Q: What does LAK on r2SCAN geometries give for an O atom (bonded to 1 In and 2 Ga at 1.80 to 2.17 Å) in amorphous InGaZnO4 of low density (5.53 g/cm³) (defect-free, quenched sample 7) (remark: such values missed their lab check; a learned potential made the glass)?
A: The ¹⁷O quadrupole coupling C_Q (eQV_zz/h) is 4.41 MHz.

Q: What does r2SCAN+rVV10 give for a freestanding (001)-oriented HfO₂ thin film 6 cation layers thick, cut from the ferroelectric orthorhombic Pca2_1 phase (polar axis c, with 2 × (OH⁻ added on the positive face and H⁺ added on the negative face) per 26 Å² cell, faces named by its polarization as cut) (remark: not checked against measurements; the film left that phase as it relaxed, and what it became depends on the search; sensitive to the arrangement of H)?
A: The vacuum level of the positively polarized surface relative to the negatively polarized surface is 0.00 eV.

Task: estimate the B2GP-PLYP-D3(BJ)//ωB97X-D3(BJ) result for the dissociative attachment process e + SiCl₂BrI → Cl + SiClBrI⁻ in the gas phase (remark: not checked against measurements).
Answer: thermodynamic threshold (T = 0 K) 1.36 eV

Q: What does BEEF-vdW on rescaled rev-vdW-DF2 geometries give for S in place of one Si atom 4.2 Å below the Si-terminated TaSi2(10-12) surface (remark: the same calculation in rev-vdW-DF2 missed its lab check on pure metals)?
A: The formation energy of substitutional S on the Si site relative to H₂S(g) − H₂(g) and Si(s) is 0.91 eV.

Task: estimate the rev-vdW-DF2//r2SCAN+rVV10 result for the reaction [C4H7O]* + MoO2Cl2 → Cl* + [C4H7O]MoO2Cl* at a full inhibitor layer of butanal (bound by butanal → C4H7O* + ½ H2; 4.0 per nm²) on bare W(110) slab (1.48 nm² cell) (remark: not checked against measurements).
Answer: reaction energy from the separated reactants to the adsorbed products -0.99 eV

Q: What does r2SCAN on HSE06 geometries give for the F-Ge pair (Fᵢ–Ge(In)) in bixbyite indium oxide (space group Ia-3, #206) (charge +1, spin 1/2, on the In site with 6 O at a mean 2.18 Å, about C1 symmetry) (remark: a lower, rearranged state exists)?
A: The total fluorine spin population is 0.06 electrons, the total germanium spin population is -0.01 electrons, the total indium spin population is -0.01 electrons and the total oxygen spin population is 0.97 electrons.

Q: What does RPBE on rescaled rev-vdW-DF2 geometries give for F in place of one Co atom in the top plane of the ferromagnetic Co(0001) surface (F relaxes off the site) (remark: the same calculation in rev-vdW-DF2 missed its lab check on pure metals)?
A: The substitution energy with F referenced to HF(g) − ½ H₂(g) and Co to ferromagnetic bulk Co is 0.59 eV and the impurity segregation energy, E(this site) − E(same site type 4.0 Å deep) is -2.83 eV.

Q: What does DFT (r2SCAN) give for the Si-N pair (Si(Hf)–N(O)) in ordered Hf₀.₅Zr₀.₅O₂ (space group Pc, #7) (an ordered alloy, in its lowest form at each charge) (remark: not checked against measurements)?
A: The lowest eigenvalue of the elastic dipole tensor in charge state -1, with the Fermi level at the VBM (positive for lattice expansion) is 8.6 eV, the middle eigenvalue of the elastic dipole tensor, charge state -1, E_F at the valence band maximum (positive for lattice expansion) is 10.5 eV and the P_max(q = -1, E_F = E_VBM), largest eigenvalue of the elastic dipole tensor (positive = expansion) is 14.9 eV.

Q: What does DFT (r2SCAN) give for substitutional Ru on the Ge site in rutile germanium dioxide (in its lowest form at each charge) (remark: not checked against measurements)?
A: The ε(0/-1) − E_v is 2.26 eV, the pressure dependence of the (0/-1) level above E_V, d(E_T − E_V)/dP is 12 meV/GPa and the pressure derivative of the (0/-1) level depth below the conduction-band minimum is 39 meV/GPa.

Q: What does r2SCAN+rVV10 give for the reaction N-H* + AlMe2(OiPr) → N-AlMe(OiPr)* + CH4 (first ligand exchange) on β-Si3N4(0001) with 6.0 NH2 and 6.0 NH per nm² (1.50 nm² cell) (remark: this method missed its lab check on barriers)?
A: The E_a from the adsorbed state is 1.38 eV, the apparent barrier referenced to separated reactants is -0.46 eV and the E_b,rev referenced to the adsorbed products is 1.22 eV.

Q: What does ωB97M-V/SMD//B3LYP-D4 give for the first intermediate in the aqueous cleavage of the Si-O bond of SiF3-OSi(CH3)3 (a cluster model of a silylated oxide or low-k film) by water (helped by H3PO4) (3 further explicit waters, etchant at 1 mol/L, associative path; at this point: adduct)?
A: The Si(central)–O(leaving) Wiberg index is 0.74, the IAO partial charge of the central Si is 2.02 e and the charge of the departing O atom in the intrinsic atomic orbital basis is -1.01 e.

Task: estimate the r2SCAN+rVV10 result for monoclinic (P21/c) HfO2 with Ta on 12.5% of the cation sites and compensating vacancies on 3.12% of the cation sites (stress-free, one quasi-random Hf27Ta4O64 cell).
Answer: mean static relative permittivity at constant strain 18.0, smallest principal component of the clamped static dielectric tensor 14.8, intermediate principal value of the clamped static dielectric tensor 19.0 and maximum principal value of the clamped static dielectric tensor (constant strain) 20.3

Task: estimate the ωB97M-V//ωB97X-D3(BJ) result for Cl⁺ fragment ion production via e⁻ + TaCl₄(NH₂) → TaCl₃(NH₂) + Cl⁺ + 2e⁻ in the gas phase (remark: not checked against measurements).
Answer: thermodynamic threshold (T = 0 K) 16.82 eV

Task: estimate the PBEsol + Kubo-Greenwood result for Si randomly substituted for Ru in ruthenium (space group P6₃/mmc, #194) (3.1 per 100 lattice sites, atoms at rest, averaged over directions) (remark: not checked against measurements).
Answer: ρ_0 23.0 micro-ohm cm and concentration-normalised residual resistivity of the defects 7.4 μΩ cm per % of sites

Q: What does r2SCAN + Boltzmann transport with a constant mean free path give for NbIr₃ intermetallic (space group Pm-3m, #221) (r2SCAN structure) (remark: not checked against measurements)?
A: The Δρ_⊥/ρ_0 (orbital, averaged over three axes, Bλ = 100 T·nm) is 0.41 %, the Δρ_⊥/ρ_0 (orbital, averaged over three axes, Bλ = 1000 T·nm) is 23 %, the ordinary (orbital) longitudinal magnetoresistance averaged over three axes at a field–mean-free-path product of 100 T nm is 0.064 % and the ordinary (orbital) longitudinal magnetoresistance averaged over three axes at a field–mean-free-path product of 1000 T nm is 1.2 %.

Q: What does LAK on r2SCAN geometries give for 4H-SiC (P63mc) at a substitutional Ga doping level of 7.6×10²⁰/cm³ (1.56% of C lattice sites) (periodic array of neutral dopants, site beside 4 Si (hexagonal), at the undoped r2SCAN lattice, site symmetry 3m, no spin-orbit coupling) (remark: not checked against measurements)?
A: The computed undoped host band gap is 3.008 eV.

Q: What does hybrid DFT (HSE06) give for a regular Si atom (as a self-trapping site) near the interface of monoclinic HfO2(001) on amorphous SiO2 (0.6 Å into the amorphous SiO2 from interface 1, at a site bonded to 4 O) (remark: one site in one model)?
A: The net spin polarization N↑ − N↓ in charge state 0 is 0.00 Bohr magnetons.

Task: estimate the HSE06 on r2SCAN+rVV10 geometries result for Zn/Zr co-doped rocksalt GaN with 16.7% Zn and 16.7% Zr on the cation sites (stress-free, one quasi-random Ga32Zn8Zr8N48 cell) (remark: not checked against measurements).
Answer: VBO vs. wurtzite phase, anion-site alignment 0.03 eV and ΔE_c relative to wurtzite (anion-aligned) 0.14 eV

Q: What does hybrid DFT (HSE06) give for substitutional O in diamond-cubic germanium (space group Fd-3m, #227) (in its lowest form at each charge)?
A: The defect relaxation volume for q = 0 is -14.4 Å3, the minimum dE_f/dε over defect orientations for biaxial tensile strain in the (001) plane, charge state 0 is -3 meV/%, the maximum dE_f/dε over defect orientations for biaxial tensile strain in the (001) plane, charge state 0 is 260 meV/%, the dE_f/dε for uniaxial stress ∥ [110] (ε > 0 in tension, q = 0, min. over orientations) is -1 meV/% and the highest slope of formation energy vs. tensile strain among defect orientations, uniaxial stress along [110], charge 0 is 132 meV/%.

Task: estimate the BEEF-vdW + harmonic transition-state theory on rescaled rev-vdW-DF2 geometries and vibrations result for outward migration of oxygen at Rh(111) (the most weakly bound atom of an adsorbed layer of 5.3 O atoms/nm² (3 per cell), with the others left on the surface, from its most stable site up to 2.15 Å deep to that on the surface) (remark: not checked against measurements).
Answer: rate constant at 200 °C expressed as log₁₀(k/s⁻¹) 12.5, rate constant at 300 °C expressed as log₁₀(k/s⁻¹) 12.6 and rate constant at 400 °C expressed as log₁₀(k/s⁻¹) 12.7

Q: What does ωB97X-D3(BJ) give for gaseous B(NCO)3⁺ (doublet, cation of: tris(isocyanato)borane)?
A: The shortest center-to-ligand B-N distance is 1.370 Å, the largest B–N separation between centre and ligand is 1.454 Å, the smallest N–B–N bond angle is 104 ° and the largest N–B–N bond angle is 131 °.

Q: What does DFT (r2SCAN) give for an O atom (bonded to 2 In and 1 Zn; to 3 In without the defect; 1.48 Å from the defect) at interstitial H (charge -1; as a hydroxyl; nearest metals Zn at 2.5 Å, In at 2.6 Å, In at 2.7 Å, Zn at 2.8 Å and In at 2.8 Å) in amorphous ternary oxide containing indium and zinc in a mole ratio of 1 to 1 (remark: such values missed their lab check; a learned potential made the glass; it may ionize in a larger cell; metals trap two of the electrons, and in HSE06 such forms are almost never as stable as charge +1; includes a lasting rearrangement of the glass)?
A: The ¹⁷O quadrupole coupling C_Q (eQV_zz/h) is 3.70 MHz and the electric field gradient asymmetry parameter is 0.35.

Task: estimate the DFT (r2SCAN) result for the vacancy-P pair (Vac(Si)–P(Si)) in 4H-silicon carbide (in the lowest form on its migration path) (remark: a rival form or path lies close; not checked against measurements).
Answer: relaxation volume for q = -2, E_F at the VBM 1.2 Å3 and relaxation volume in charge state -2 with the Fermi level at the conduction band minimum 0.5 Å3

Task: estimate the hybrid DFT (HSE06) result for a three-coordinated Si dangling-bond site (all three neighbours O) near the interface of SiO₂ on a Si(001) substrate, interface model 2 (2.6 Å into the amorphous SiO2 from interface 1, total charge 0, reaction: among the atoms of Si• + HCl, a step that breaks H-Cl and Si-H and forms Si-H and Si-Cl) (remark: one path at one site in one model; a more direct path may be much lower; the dangling bond's spin starts on another atom; not checked against measurements).
Answer: ΔE_TS vs. DB⁰ + HCl(g) 0.89 eV

Q: What does optB88-vdW//rev-vdW-DF2 give for the reaction AlCpI* → AlI* + (Cp)* on Al-terminated Al3Ti(110) (remark: the same calculation in rev-vdW-DF2 missed its lab check)?
A: The energy barrier for the surface reaction from the adsorbed initial state is 0.54 eV.

Task: estimate the DFT (r2SCAN) result for an In atom (with a share of the trapped electrons; neighbours O at 2.04, 2.10 and 2.13 Å; nearest metal Ga at 2.50 Å; 3.95 Å from the defect) at interstitial H (charge -1; as a hydroxyl; nearest metals Ga at 2.5 Å, Ga at 2.5 Å, In at 2.5 Å, In at 2.6 Å and In at 2.7 Å) in amorphous ternary oxide containing indium and gallium in a mole ratio of 3 to 1 (remark: not checked against measurements; a learned potential made the glass; metals trap two of the electrons, and in HSE06 such forms are almost never as stable as charge +1; without the cell's charged background, about 0.2 eV higher per unit of positive charge; with the core hole its sign may differ).
Answer: In 1s binding energy shift without final-state effects, relative to the In average in the defect-free film 0.11 eV and initial-state contribution to the In 1s binding energy shift, referenced to the same atom with no defect present -0.14 eV

Q: What does r2SCAN+rVV10 on rev-vdW-DF2 geometries give for an ordered monolayer of the sulfonic acid C12H26O3S (R-SO3H → RSO3* + H*, R = dodecyl, H* on a surface anion) on ZrO₂(-111) (monoclinic, clean surface) (remark: not checked against measurements; a small difference, which magnifies errors)?
A: The reaction energy per additional molecule as coverage goes from 2.25 to 4.51 nm⁻² (negative if favourable) is -2.6 eV.

Task: estimate the HSE06 ΔSCF on r2SCAN+rVV10 geometries result for a Si atom (bonded to 4 Cl) of intact adsorbed SiCl4 on Al₂O₃(0001) (α phase, clean surface) (coverage 0.73 per nm²) (remark: not checked against measurements; at best metastable, as a reacted form is lower).
Answer: shift in Si 2p3/2 core ionisation energy relative to silicon attached to 4 Cl in SiCl₄ gas -0.28 eV

Q: What does DFT (LDA) give for HfO₂:Ce (Pca2₁, Ce on 6.25% of cation sites) ((001) film at -3% biaxial strain, one quasi-random Hf30Ce2O64 cell, single domain, axis 1 the long one and 3 along the polarization as counted from fluorite) (remark: not checked against measurements)?
A: The stiffness matrix element C44 is 97 GPa, the stiffness matrix element C55 is 108 GPa and the stiffness matrix element C66 is 159 GPa.

Q: What does DFT-PBEsol give for Chevrel-phase Mo₃S₄ (r2SCAN structure)?
A: The ρ₀λ product along a (constant mean free path approximation) is 34.8 ×10⁻¹⁶ Ω m², the (ρ₀λ)_c, constant mean free path is 31.5 ×10⁻¹⁶ Ω m² and the ρλ product (constant mean free path, from the direction-averaged conductivity) is 33.6 ×10⁻¹⁶ Ω m².

Q: What does HSE06 ΔSCF on r2SCAN+rVV10 geometries give for a Mo atom (bonded to 2 O and 2 Cl) of gaseous dichlorodioxomolybdenum (MoO2Cl2) (isolated molecule) (remark: its lab check passed, but lacked some of these elements; functionals disagree widely; less sure for a transition metal in a compound)?
A: The core-level Mo 3d5/2 binding-energy shift (relative to Mo bonded to 6 C in gaseous hexacarbonylmolybdenum) is 5.43 eV.

Task: estimate the ωB97M(2)//PBE0-D3(BJ) result for the gas-phase reaction Pt(CO)2 → Pt(CO) + CO (remark: not checked against measurements).
Answer: BDE at 298 K 203.1 kJ mol⁻¹